{"compound": "Si0.5Ge0.5(100), with OH on each dimer's Si and H on its Ge, on alternate sides of the row", "system": "etch step (*Ge)(*GeH)(*Si)Si(OH) + HCl(g) → (*Ge)(*GeH)(*Si)SiCl + H2O(g) (HCl replacing OH), at the Si that starts bonded to O at 1.66, Si at 2.36, Ge at 2.40 and Ge at 2.47 Å, whose 1.66 Å bond breaks, 1.22 nm² cell", "method": "transition-state theory on rev-vdW-DF2//r2SCAN+rVV10", "remark": "r2SCAN+rVV10 missed its lab check on barriers; one random arrangement of the alloy", "log10 of the rate of crossing the barrier in s⁻¹ (from the gas at 1 Torr, per free site, 25 °C)": -4.2, "log10 of the rate of crossing the barrier in s⁻¹ (from the gas at 1 Torr, per free site, 250 °C)": -1.5, "log10 of the rate of crossing the barrier in s⁻¹ (from the gas at 1 Torr, per free site, 600 °C)": 0.0, "log10 of the rate constant of crossing the barrier in s⁻¹ (from the adsorbed state, 25 °C)": -1.4, "log10 of the rate constant of crossing the barrier in s⁻¹ (from the adsorbed state, 250 °C)": 4.4, "log10 of the rate constant of crossing the barrier in s⁻¹ (from the adsorbed state, 600 °C)": 7.4}